First-principles data

compound; case; functional; remark; result
interstitial O near the interfaces of the Hf0.5Zr0.5O2/SiO2 stack on Si(001); 0.7 Å into the amorphous SiO2 from interface 2, the first interface of SiO2 with Hf0.5Zr0.5O2, bonded to 1 Hf + 2 Zr at charge 0, bonded to 1 Hf + 2 Si at charge -2; HISS; "one site in one model; the defect moves or rebonds away from this site; its depth differs with its charge; the same calculation in HSE06 missed its lab check"; U_eff = E(q+1) + E(q−1) − 2E(q) at q = -1 -3.16 eV
O at an interstitial site in amorphous Ga-Zn oxide (Ga:Zn = 1:1 at. ratio); where the defect of charge 0 is a peroxide species, first O coordinated to Ga at 1.93 Å and Zn at 2.02 Å, second to Zn at 1.96 and 1.96 Å; HISS; "a learned potential made the glass; not checked against measurements, and a related check on crystals missed; a single hole may be bound too weakly; one site in one model; may include the glass's own relaxation"; effective U parameter (correlation energy) -0.57 eV
V_Ge near the interface of HfO2/SiO2 on Si0.75Ge0.25(001) strained to Si; 1.7 Å deep in Si0.75Ge0.25 at the lower interface 4, Si0.75Ge0.25(001)/SiO2, 4 Si neighbours; HSE06 hybrid DFT; "one site in one model; the defect moves or rebonds away from this site; includes a wider rearrangement of the stack; this method missed its lab check"; "U_eff = E(q+1) + E(q−1) − 2E(q) at q = 0 2.32 eV; U_eff = E(q+1) + E(q−1) − 2E(q) at q = -1 -0.07 eV"
interstitial Ga near the interface of amorphous Al2O3 on amorphous InGaZn4O7; 0.2 Å into the amorphous Al2O3 from interface 1, bonded to 4 O at charge +3, bonded to 3 O + 2 Zn at charge +1; TASK; "one site in one model; includes a wider rearrangement of the stack; the defect moves or rebonds away from this site; not converged with the cell's size; its depth differs with its charge; the same calculation in HSE06 missed its lab check"; U_eff = E(q+1) + E(q−1) − 2E(q) at q = +2 -1.14 eV
interstitial H near the interface of SiO2 on Si(001) (model 2); 1.1 Å into the Si from interface 1, bonded to 2 Si at charge +1, bonded to 1 Si at charge -1; HISS; "one site in one model; includes a wider rearrangement of the stack; its depth differs with its charge; the same calculation in HSE06 missed its lab check"; U_eff = E(q+1) + E(q−1) − 2E(q) at q = 0 -0.07 eV
Si vacancy near the SiO2/SiC (4H) interface on the polar faces, structure model 3; 5.8 Å into 4H-SiC from interface 1 (Si face, (0001), 4H-SiC/SiO2), site bonded to 4 C; TASK; "one site in one model; the defect moves or rebonds away from this site; the same calculation in HSE06 missed its lab check"; U_eff = E(q+1) + E(q−1) − 2E(q) at q = -1 0.99 eV
O vacancy close to the SiO2/Al0.25Ga0.75N interface for the two polar orientations of Al0.25Ga0.75N; amorphous SiO2 on Al0.25Ga0.75N(0001) (metal polarity), interface 1, 3.6 Å into the SiO2, Si coordination 2; HSE06 hybrid DFT; "one site in one model; this method missed its lab check"; U_eff = E(q+1) + E(q−1) − 2E(q) at q = +1 0.49 eV
an O vacancy near the interface of SiO2 on Si3N4 (model 2); 3.2 Å into the amorphous SiO2 from interface 1, at a site bonded to 2 Si; r2SCAN meta-GGA; "one site in one model; the same calculation in HSE06 missed its lab check"; "U_eff = E(q+1) + E(q−1) − 2E(q) at q = +1 -1.28 eV; U_eff = E(q+1) + E(q−1) − 2E(q) at q = 0 4.51 eV; U_eff = E(q+1) + E(q−1) − 2E(q) at q = -1 1.00 eV"
interstitial O near the HfO2/Si(001) interface; 0.6 Å into the Si from interface 2, lower (001) face of Si against HfO2, bonded to 2 Si at charge +2 and to 2 Si at charge 0; HISS; "one site in one model; the same calculation in HSE06 missed its lab check"; U_eff = E(q+1) + E(q−1) − 2E(q) at q = +1 -1.36 eV
an As vacancy near the interface of pseudomorphic In0.5Ga0.5P on GaAs(001); 2.1 Å into the GaAs from interface 1, at a site bonded to 4 Ga; HISS; "one site in one model; includes a wider rearrangement of the stack; the same calculation in HSE06 missed its lab check"; U_eff = E(q+1) + E(q−1) − 2E(q) at q = -1 0.42 eV
interstitial O near the interface of amorphous HfO2 on amorphous InGaZnO4; 6.9 Å into the amorphous InGaZnO4 from interface 2, bonded to 1 In + 1 O + 1 Zn at charge 0, bonded to 1 Ga + 3 Zn at charge -2; TASK; "one site in one model; includes a wider rearrangement of the stack; the defect moves or rebonds away from this site; not converged with the cell's size; its depth differs with its charge; the same calculation in HSE06 missed its lab check"; U_eff = E(q+1) + E(q−1) − 2E(q) at q = -1 -1.23 eV
interstitial Zn near the interface of amorphous SiO2 on amorphous InGaZnO4 (model 2); 0.7 Å into the amorphous SiO2 from interface 1, bonded to 4 O at charge +2, bonded to 4 O at charge 0; HISS; "one site in one model; includes a wider rearrangement of the stack; the same calculation in HSE06 missed its lab check"; U_eff = E(q+1) + E(q−1) − 2E(q) at q = +1 -1.46 eV